Simulation summary

Calculations on a substitutionally disordered alloy of Ba0.369Ca0.631O [Fm-3m] with r2SCAN meta-GGA yield a mixing enthalpy of 104.1 meV/atom, a symmetric Margules parameter W of 0.894 eV per shared site, a crystal density of 4.60 g cm⁻³ and a unit-cell volume increase over the Vegard value of 1.8 %.

With r2SCAN meta-GGA, we obtain for a substitutionally disordered alloy of Gd2Ti1.5Ru0.5O7 [Fd-3m] a mixing enthalpy of 9.5 meV/atom, a symmetric Margules parameter W of 0.278 eV per shared site, a crystal density of 6.88 g cm⁻³ and a unit-cell volume increase over the Vegard value of 0.1 %.

With r2SCAN+U, we obtain for a substitutionally disordered alloy of V0.75Ti0.25O2 [Pmma] (remark: The cell didn't keep the structure that is given, since the atoms of one kind of site moved 0.11 Å together, so its values are those of a distorted form) a mixing enthalpy of 8.4 meV/atom, a symmetric Margules parameter W of 0.134 eV per shared site, a net spin magnetization of 0.25 Bohr magnetons per atom, a crystal density of 4.54 g cm⁻³ and a unit-cell volume increase over the Vegard value of 0.0 %.

With r2SCAN+U, we obtain for a random alloy of Ni0.5Zn1.5P2O7 [C2/m] a mixing enthalpy of -2.5 meV/atom, a symmetric Margules parameter W of -0.073 eV per shared site, a net spin magnetization of 0.00 Bohr magnetons per atom, a crystal density of 4.13 g cm⁻³ and a unit-cell volume increase over the Vegard value of 3.1 %.

Calculations on a substitutionally disordered alloy of ScNiPdSn [Fm-3m] with r2SCAN meta-GGA yield a mixing enthalpy of 20.7 meV/atom, a symmetric Margules parameter W of 0.166 eV per shared site, a crystal density of 8.38 g cm⁻³ and a unit-cell volume increase over the Vegard value of 0.6 %.

Calculations on a substitutionally disordered alloy of Zr0.238Ti0.762Te2 [P-3m1] with r2SCAN+rVV10 yield a mixing enthalpy of 9.4 meV/atom, a symmetric Margules parameter W of 0.155 eV per shared site, a crystal density of 6.16 g cm⁻³ and a unit-cell volume increase over the Vegard value of 0.0 %.

With r2SCAN meta-GGA, we obtain for a substitutionally disordered alloy of Zn0.938Cu0.062O [P63mc] a mixing enthalpy of 10.5 meV/atom, a symmetric Margules parameter W of 0.358 eV per shared site, a net spin magnetization of 0.03 Bohr magnetons per atom, a crystal density of 5.73 g cm⁻³ and a unit-cell volume increase over the Vegard value of 0.1 %.

Calculations on a substitutionally disordered alloy of Cu2MgSiSe2S2 [Pmn21] with r2SCAN meta-GGA yield a mixing enthalpy of 7.6 meV/atom, a symmetric Margules parameter W of 0.061 eV per shared site, a crystal density of 4.12 g cm⁻³ and a unit-cell volume increase over the Vegard value of -0.1 %.